Calculated properties

the reactant complex of the gas-phase protolysis Ga(CH3)2(NH2) + NH3 → Ga(CH3)(NH2)2 + CH4 (singlet) was studied in ωB97X-D3(BJ), where its H-C distance (bond that the reaction forms) equals 3.17 Å and its H-C Mayer bond order (bond that the reaction forms) equals 0.00.
A Si atom (bonded to 3 H and Cl, and to O of the surface) of intact adsorbed SiH3Cl on a-HfO$_2$ (6.7 OH/nm²) (adsorbed at an areal density of 0.84/nm²) was studied in r²SCAN+rVV10 (remark: one small patch, and a learned potential made the glass; at best metastable, as a reacted form is lower), where its shortest bond length Si-H equals 1.46 Å, its longest bond length Si-H equals 1.50 Å, its bond length Si-Cl equals 2.28 Å, its bond length Si-O (to the surface) equals 1.87 Å and its height above the adsorbate-free surface's top heavy atom equals -1.6 Å.
Within r²SCAN molecular dynamics, one impact of a neutral 25 eV Kr atom on clean Ru(0001) (normal incidence, impact parameters 0.77 Å to top-layer Ru and 1.30 Å to Ru at depth 2.0 Å, slab at 0 K, depth measured from the topmost host atom, positive inward) (remark: one trajectory, not a mean) is found to have a depth of the projectile (at 1.3 fs) of -4.20 Å, a depth of the projectile (at 9.8 fs) of -3.55 Å, a depth of the projectile (at 18.4 fs) of -2.90 Å, a depth of the projectile (at 27 fs) of -2.25 Å, a depth of the projectile (at 36.1 fs) of -1.61 Å and a depth of the projectile (at 40.6 fs) of -1.37 Å.
the bimolecular gas-phase exchange SiCl$_2$(CH$_3$)$_2$ + Al(CH$_3$)$_3$ → SiCl(CH$_3$)$_3$ + Al(CH$_3$)$_2$Cl was studied in r²SCAN-D4//ωB97X-D3(BJ) (remark: not checked against measurements), where its reaction enthalpy at 298 K equals -75.1 kJ/mol.
Within r²SCAN+rVV10, the etch step (*Ge)2(*GeH)GeBr + HBr(g) → (*Ge)2GeBr2 + *GeH2 (HBr breaking the Ge-Ge dimer bond) on Ge(100)-(2×1), with one H on each dimer atom (1.28 nm² cell) is found to have a Ge-Br distance at the transition state (a bond that the reaction forms) of 3.41 Å, a Ge-H distance at the transition state (a bond that the reaction forms) of 1.81 Å, a Br-H distance at the transition state (a bond that the reaction breaks) of 2.06 Å, a Ge-Ge distance at the transition state (a bond that the reaction breaks) of 3.11 Å and a lower bound on the transition state's imaginary frequency of 583 cm-1.
Within r²SCAN ΔSCF, Y on La's site next to Zr on La's site in hexagonal La2O3 (P-3m1) (charge +1, on the O site with 4 La at 2.37 to 2.45 Å, atom: Y with 7 O at 2.27 to 2.67 Å, part of the defect) (remark: such values missed their lab check, which had only other elements) is found to have a core-level Y 3d binding-energy shift (relative to Y on La's site at charge 0) of -0.08 eV, an initial-state part of the Y 3d shift (relative to Y on La's site at charge 0) of -0.12 eV and a final-state (screening) part of the Y 3d shift (relative to Y on La's site at charge 0) of 0.04 eV.
The reaction Ge-S + H2 → Ge-H + H-S of one molecule with one Ge-S bond in amorphous GeS2 (at one 2.25 Å bond picked for a low transition state, with the attacked Ge bonded to 4 S, and the leaving S to 2 Ge at an angle of 104° to the bond) was studied in rev-vdW-DF2 on r²SCAN+rVV10 geometries (remark: barely checked against measurements; a learned potential made the glass; other bonds change too; probably about 0.2 eV too low, to judge by coupled cluster on molecules; the highest of 2 saddles; includes a lasting rearrangement of the glass; a higher saddle may lie on the way), where its transition-state energy (relative to the free gas and the empty glass) equals 0.65 eV.
The etch step (*N)SiF3 + HF(g) → *NH + SiF4(g) (HF breaking the last Si-N back bond; once the site has reacted with 2 HF) on a-Si$_3$N$_4$ surface at coverages of 4.3 nm⁻² for NH$_2$ and 4.3 nm⁻² for NH (at the silicon atom originally bound to fluorine at 1.58, 1.58 and 1.58 Å and to nitrogen at 1.67 Å, with the 1.67 Å bond being cleaved, 1.16 nm² slab model) was studied in HSE06-D3(BJ)//r²SCAN+rVV10 (remark: not checked against measurements; its edge-sharing tetrahedra may be unusually reactive; one patch of a glass that a learned potential made; one site of one small amorphous model; the surface is metastable, as it has a lower form), where its reaction energy (from the separated reactants to the separated products) equals 0.03 eV, its reaction energy (from the separated reactants to the adsorbed products, before desorption) equals -0.34 eV and its desorption energy of the gaseous product equals 0.38 eV.
The removal of one surface atom as CO2(g) on monolayer-H-terminated 4H-SiC(000-1), one H per surface C atom, after adsorbing 12.2 O per nm² (0.98 nm² slab cell) was studied in rev-vdW-DF2//r²SCAN+rVV10 (remark: not checked against measurements; a rebuilt layer, which a real surface needn't reach; an upper bound; on the hexagonally stacked one of this polytype's two terraces), where its removal energy (at the easiest site found, with any ligands taken from the surface) equals 8.29 eV.
An In atom (bonded to 5 O; to 4 O without the defect; 2.66 Å from the defect) at interstitial H (charge +1; as a hydroxyl; nearest metals Zn at 2.2 Å, In at 2.6 Å, In at 2.7 Å, In at 2.7 Å and In at 2.9 Å) in amorphous oxide of In and Zn in the atomic ratio 1:1 was studied in r2SCAN (remark: such values missed their lab check, which had only other elements; a learned potential made the glass), where its quadrupole coupling C_Q of ¹¹⁵In equals -342 MHz and its field-gradient asymmetry η equals 0.72.
The etch step (*Si)2SiCl2 + H(g) → (*Si)SiHCl2 + *Si• (H• breaking the Si-Si back bond; once the site has reacted with 1 Cl2) on Si(111) covered by 1 ML Cl (one per top Si atom) (1.15 nm² slab cell) was studied in rev-vdW-DF2//r²SCAN+rVV10 (remark: r2SCAN+rVV10 missed its lab check on barriers; an adsorbed atom starts beneath the surface; includes the strain of a crowded layer; its electronic state is in doubt; semilocal DFT tends to lower or remove radicals' barriers; the path was followed in a higher electronic state), where its reverse barrier equals 2.63 eV.
Within r²SCAN on HSE06 geometries, an yttrium–oxygen divacancy in cubic O$_3$Y$_2$ (charge 0, spin 1/2, on the Y site with 6 O at a mean 2.28 Å, about C1 symmetry, nucleus: O with 3 Y at 2.12 to 2.22 Å, 3.28 Å from the atom with the most spin) (remark: this charge is never the stable one) is found to have a net spin on the atom (in its Voronoi cell) of 0.040 electrons.
Within HSE06, a complex of one oxygen vacancy and 2 fluorine atoms near the interface of orthorhombic-phase HfO$_2$(100) on amorphous SiO$_2$ (0.3 Å beyond interface 1, inside orthorhombic HfO$_2$) (remark: one site in one model; a metastable level; this method missed its lab check) is found to have a transition level above valence band of orthorhombic HfO2 (+1/0) of 1.16 eV.
Within LAK on r²SCAN geometries, AlP (F-43m) with Se on 3.12% of the P sites (7.6×10²⁰ cm⁻³) (periodic array of neutral dopants, at the undoped r2SCAN lattice, no spin-orbit coupling) (remark: the same calculation in HSE06 missed its lab check) is found to have a Fermi level above the valence band edge of 2.718 eV, an optical effective mass of the electrons of 0.446 m_e and a unscreened plasma energy of 1.53 eV.
Within PBEsol on HSE06 geometries, an As dangling bond (backed by two Ga and one In) with added F (charge -2; 0.7 Å into the amorphous Al2O3 from the interface; nearest its centre are As at 1.5 Å, F at 1.5 Å and Al at 1.5 Å) in a stack of Al$_2$O$_3$ on (110)-oriented In$_{0.5}$Ga$_{0.5}$As (remark: atoms' shifts narrowly missed their lab check; one small model of the interface; the alloy is an ordered stand-in; the passivant doesn't stay bonded at the defect; the defect has rebonded away from its first site) is found to have an initial-state Al 2p binding-energy shift caused by the defect (one atom 3.8 Å from the defect's centre, the higher in value of 2 sorts there) of -0.54 eV, an initial-state O 1s binding-energy shift caused by the defect (one atom 3.9 Å from the defect's centre) of -0.77 eV, an initial-state In 3d binding-energy shift caused by the defect (one atom 4.0 Å from the defect's centre) of -0.38 eV, an initial-state O 1s binding-energy shift caused by the defect (one atom 4.1 Å from the defect's centre) of -0.93 eV, an initial-state Al 2p binding-energy shift caused by the defect (one atom 4.1 Å from the defect's centre) of -0.51 eV and an initial-state Al 2p binding-energy shift caused by the defect (one atom 4.2 Å from the defect's centre) of -0.60 eV.
Within ωB97X-D3(BJ), the gas-phase silylation MoO2(acac)2 + SiHCl3 → MoO2(SiCl3)(acac) + Hacac (Hacac: acetylacetone (enol), acac: acetylacetonate) (remark: a species has a lower, rearranged form) is found to have a reaction entropy at 298 K and 1 bar of 31.6 J/(mol K) and a zero-point contribution to the reaction enthalpy of 4.5 kJ/mol.